DFT results

According to r2SCAN+rVV10, Se on the Cl site (site 2 of 2) in rhombohedral Na2CaPbCl6 (R3) (1/18 substitution) has a net spin moment of the cell of 1 μB and a largest spin moment on one atom of 0.704 μB.
At the r2SCAN+D3(BJ) level, a 2D sheet of monoclinic magnesium molybdate (C2/c) (2L) shows an electron affinity of 4.91 eV.
At the r2SCAN level, the (110) surface of tetragonal TaNb2Mn3 (P4/mmm) (8.6 Å thick film) shows a surface energy of 2.53 J/m².
At the rVV10 level, As on the Se site in trigonal ordered GeS0.5Se0.5 (P3m1) (1/9 substitution) shows a substitution energy of 0.82 eV.
At the PBEsol level, the (010) surface of orthorhombic SrAu2SnSe4 (I222) (19.7 Å thick film) shows an electron affinity of 4.33 eV.
According to PBEsol, neutral H at an interstitial site in tetragonal Ta4Al5 (I4/mmm) (supercell of 27 atoms) has a density of states within about 0.4 eV of the Fermi level of 0.427 states/eV per atom.
At the r2SCAN level, a neutral Rh-on-Si antisite defect in tetragonal CaRhNiSi2 (I-4m2) (supercell of 25 atoms) shows a density of states within about 0.4 eV of the Fermi level of 0.503 states/eV per atom.
At the r2SCAN0 level, a neutral Se vacancy (site 3 of 3) in monoclinic MgPb4Se5 (C2/m) (supercell of 30 atoms) (remark: doubtful) shows a calculated widest gap near the Fermi level of 1.026 eV.